compound & space group & system & theory & remark & result & measured \\
\hline
krypton & Fm-3m & under 4 GPa pressure & mBEEF & - & electron effective mass 0.41 m₀ & Kr (solid, Fm-3m) at ambient pressure: electron mass = 0.5 m_e (from Wannier series of methyl iodide impurity, impurity absorption spectra) \\
In4AlP4Sb & Imm2 & -1.5% biaxial strain in the (001) plane & r²SCAN & - & E$_{onset}$ (α = 10 μm⁻¹) 2.404 eV; reflectance R at λ = 589 nm 32.04 %; n(589 nm) 3.582; n(193 nm) 1.242; k (193 nm) 2.498 & - \\
Pt2PdMn3 & P3m1 & spins alternating (11-20) planes & r²SCAN & - & DOS near E$_{F}$ (about ±0.4 eV) 0.490 states/eV per atom; maximum site-projected spin moment 3.892 Bohr magnetons & - \\
Ni1 V7 & I4/mmm & - & HSE06 & - & E$_{form}$ -0.1 eV per atom & - \\
SrMnZn3 & Pm-3m & - & GGA-PBEsol & not the ground state & DOS near E$_{F}$ (about ±0.4 eV) 0.916 states/eV per atom; shear modulus (VRH average) 18.23 GPa; Young's modulus (Voigt–Reuss–Hill average) 48.16 GPa; ω$_{max}$(Γ) of the simulation cell 320.9 cm⁻¹; maximum site-projected spin moment 2.512 Bohr magnetons; Poisson's ratio (Hill) 0.321 & - \\
cubic perovskite BaVO$_{3}$ & - & - & r²SCAN & - & DOS near E$_{F}$ (about ±0.2 eV) 0.311 states/eV per atom; spin polarisation in the vicinity of the Fermi level 99.44 %; maximum site-projected spin moment 1.067 Bohr magnetons & - \\
Al1 Mo2 N1 & P6$_{3}$/mmc & biaxial ε$_{∥}$ = -1%, (11-20) plane & PET-OMat-S (machine-learned potential) & - & strain energy per atom 2.670 meV atom⁻¹; mean in-plane stress σ$_{∥}$ (positive = tensile) -3.114 GPa & - \\
C$_{2}$H$_{6}$N$_{10}$S$_{2}$ & P-1 & biaxial ε$_{∥}$ = -1%, (001) plane & r2SCAN+D3(BJ) & - & computed minimum direct band gap 2.558 eV & - \\
Co1 Cr6 Ni1 & P-6m2 & - & MEAM (force field) & - & shear modulus (VRH average) 38.09 GPa; Young's modulus (Voigt–Reuss–Hill average) 107.0 GPa; elastic constant C$_{11}$ 253.8 GPa; elastic constant C$_{12}$ 173.0 GPa; elastic constant C$_{13}$ 141.0 GPa; elastic constant C$_{33}$ 278.1 GPa & - \\
Co1 Cu6 Ni1 & P4/mmm & using the NiPtCu$_{6}$ cell parameters & r²SCAN & - & DOS near E$_{F}$ (about ±0.2 eV) 0.430 states/eV per atom; spin polarisation in the vicinity of the Fermi level -21.07 %; maximum site-projected spin moment 1.894 Bohr magnetons & - \\
indium(III) nitride & - & (0001) plane strained biaxially by +2.25%, remaining dimensions unchanged & r²SCAN & - & lowest Γ-point phonon frequency excluding acoustic modes (imaginary reported as negative) 90.39 cm⁻¹ & - \\
Al2 In2 N1 P3 & P3m1 & - & WC & - & volume per atom 20 Å³ per atom & - \\
Cr1 Cs1 S2 & Immm & spin-unpolarized & r²SCAN & - & a 5.384 Å; lattice parameter b 7.167 Å; unit-cell parameter c 11.92 Å; ρ$_{calc}$ 3.596 g/cc; mean distance to the closest neighbouring atom 2.504 Å & - \\
MeCN & Cmc2$_{1}$ & under 3 GPa pressure & LDA & - & directional harmonic mean hole mass ⟨1/m$_{h}$*⟩⁻¹ 1.458 m₀ & - \\
UAl3 & Pm-3m & +2.25% uniaxial strain along [001] & HSEsol & not the ground state & computed bandgap 0.0 eV & unstrained UAl3 (Pm-3m): band gap = 0 eV (a metal, no gap) \\
Fe1 Ni4 Y1 & F-43m & - & r2SCAN+rVV10 & - & DOS near E$_{F}$ (about ±0.2 eV) 0.889 states/eV per atom; spin polarisation in the vicinity of the Fermi level -75.88 %; maximum site-projected spin moment 3.313 Bohr magnetons & - \\